Simulation summary

SiO2(101) (α-cristobalite, 4.9 single silanols/nm²), band of the bend of OH bonded to Si (mixed with the rock of CH3 bonded to N; the higher in wavenumber of 2 such; one mode per cell) at the reacting site after the step Hf-O-H* + SiH(NMe2)3 → Hf-O-SiH(NMe2)2* + HNMe2 (earlier: HfCl4 binds at O-H and loses Cl as HCl, then H2O replaces the grafted group's Cl with OH, releasing HCl (three times)), simulation cell of 1.6 nm²
functional: rev-vdW-DF2
remark: not checked against measurements; the product may have lower forms
infrared intensity (per cell, field normal to the surface): 18 km/mol

H-passivated Si(100)-2×1 surface made up of H–Si–Si–H dimers, band of the bend of SiH bonded to three Si (8 modes per cell) at the reacting site after the step Si-H* + Ru(EtCp)(dmpd) → Si-Ru(EtCp)* + Hdmpd (dmpd = 2,4-dimethylpentadienyl), simulation cell of 1.2 nm²
functional: r2SCAN+rVV10
remark: not checked against measurements; the product may have lower forms
infrared intensity (per cell, field normal to the surface): 0.6 km/mol